Simulation summary

r2SCAN+rVV10 gives Pnma LaScO3(100) on P4mm BaTiO3(110) a work of separation per unit area of 2.82 J m⁻², a shortest distance across the interface of 1.96 Å and a dipole potential step across the interface of -0.143 eV.
r2SCAN+rVV10 predicts that AlB2-type YSi2(10-11)/Bi2O2Te(101) (remark: this method failed a lab check: work of separation) has a work of separation per unit area of 0.765 J m⁻².
r2SCAN+rVV10 predicts that Ta2O5(100)/monoclinic HfZrO4(10-2) [ferroelectric hafnia (210)] has a work of separation per unit area of 2.01 J m⁻², a shortest distance across the interface of 2.01 Å and a dipole potential step across the interface of 0.727 eV.
r2SCAN+rVV10 with HSE06 band edges gives Pm-3m SrTiO3(100) on I4/mmm Sr2TiO4(001) a band offset VBM(SrTiO3) − VBM(Sr2TiO4) of 0.320 eV and a band offset CBM(SrTiO3) − CBM(Sr2TiO4) of 0.121 eV.
r2SCAN+rVV10 with HSE06 band edges predicts that Ir(111) deposited on Sr-terminated SrHfO3(101) has an electron injection barrier of 3.34 eV.
HSE06 + spin-orbit coupling predicts that the interface of In0.625Al0.3125Ga0.0625As with In0.4375Al0.5625As0.4375P0.5625, pseudomorphic on InP(001) has a band offset CBM(In0.4375Al0.5625As0.4375P0.5625) − CBM(In0.625Al0.3125Ga0.0625As) of 0.440 eV, a band offset VBM(In0.625Al0.3125Ga0.0625As) − VBM(In0.4375Al0.5625As0.4375P0.5625) of 0.301 eV, a calculated E_g(In0.625Al0.3125Ga0.0625As) of 1.03 eV and a calculated E_g(In0.4375Al0.5625As0.4375P0.5625) of 1.77 eV.
r2SCAN+rVV10 with HSE06 band edges predicts that I41/a SrAu2O4(110) on P6322 BaAl2O4(0001), fit 2 has a band offset VBM(SrAu2O4) − VBM(BaAl2O4) of 0.752 eV and a band offset CBM(SrAu2O4) − CBM(BaAl2O4) of -1.75 eV.
r2SCAN+rVV10 with HSE06 band edges gives a δ-NbN(100)/CuScO2(10-10) stack (remark: this method failed a lab check: a barrier's change between two metals on one substrate) an electron injection barrier of 1.58 eV and a hole injection barrier of 2.08 eV.
r2SCAN+rVV10 with HSE06 band edges gives Sb2Te3(0001) with a KErS2(10-11) overlayer (remark: 4f levels left out) a band offset VBM(KErS2) − VBM(Sb2Te3) of -0.820 eV and a band offset CBM(KErS2) − CBM(Sb2Te3) of 2.17 eV.
HSE06 + spin-orbit coupling predicts that the interface of InAlN (In content 12.5%) with GaN, pseudomorphic on GaN(0001) (remark: this method failed a lab check: barrier for holes) has a band offset VBM(In0.125Al0.875N) − VBM(GaN) of -0.465 eV.
r2SCAN+rVV10 with HSE06 band edges gives Pm-3m SrTiO3(110) on Pmc21 ScAlN2(110) [wurtzite (10-10)] a band offset VBM(SrTiO3) − VBM(ScAlN2) of -1.75 eV and a band offset CBM(SrTiO3) − CBM(ScAlN2) of -2.62 eV.
r2SCAN+rVV10 predicts that GdAlO3(100)/GeS(001) has a work of separation per unit area of 0.741 J m⁻², a shortest distance across the interface of 1.88 Å and a dipole potential step across the interface of 0.162 eV.
r2SCAN+rVV10 with HSE06 band edges predicts that Sr3P2O8(0001) with a WS2(0001) overlayer has a band offset VBM(WS2) − VBM(Sr3P2O8) of 0.538 eV and a band offset CBM(WS2) − CBM(Sr3P2O8) of -5.49 eV.
r²SCAN gives Ti3ZrBa4O12 (I4mm) a ρ of 6.06 g/cc, a formation energy with respect to competing phases of 7 meV per atom and a cohesive energy of 6.55 eV atom⁻¹.
r2SCAN+rVV10 with HSE06 band edges predicts that AlN(11-20) with a BaNiO3(10-10) overlayer has a band offset VBM(BaNiO3) − VBM(AlN) of -0.988 eV and a band offset CBM(BaNiO3) − CBM(AlN) of -3.44 eV.
r2SCAN+rVV10 predicts that BaZnOS(010)/InP(100) has a work of separation per unit area of 0.473 J m⁻², a shortest distance across the interface of 2.66 Å and a dipole potential step across the interface of -0.681 eV.
r2SCAN+rVV10 gives Ru(0001) deposited on rock salt-type TaN(001) an equilibrium contact angle of 73.6 ° and an interlayer distance at the interface of 2.18 Å.
r2SCAN+rVV10 predicts that I4/mcm TiSb2(110) on Fm-3m LiH(100) has a shortest distance across the interface of 2.94 Å and a dipole potential step across the interface of 0.422 eV.
r2SCAN+rVV10 gives Au(111)/ZnRh2O4(111) (remark: this method failed a lab check: work of separation) a work of separation per unit area of 1.82 J m⁻².
r2SCAN+rVV10 gives P-4m2 HgCdTe2(001) [zincblende (100)] on Fm-3m MgO(100) a work of separation per unit area of 0.284 J m⁻², a shortest distance across the interface of 3.25 Å and a dipole potential step across the interface of 0.259 eV.
r2SCAN+rVV10 gives NbSe2(0001)/HfPdSn(110) (remark: this method failed a lab check: work of separation) a work of separation per unit area of 1.78 J m⁻².
r2SCAN+rVV10 gives Bi2GaLa (P6/mmm) a total magnetic moment per atom of 0.00 μB per atom.
r2SCAN+rVV10 gives Al(111)/Hf3Ge2(100) a work of separation per unit area of 2.82 J m⁻², a shortest distance across the interface of 2.49 Å and a work function difference (Al minus Hf3Ge2) of 0.693 eV.
r2SCAN+rVV10 with HSE06 band edges predicts that RbLaS2(10-14) with a BaF2(110) overlayer, lattice match 2 has a band offset VBM(BaF2) − VBM(RbLaS2) of -4.23 eV and a band offset CBM(BaF2) − CBM(RbLaS2) of 1.18 eV.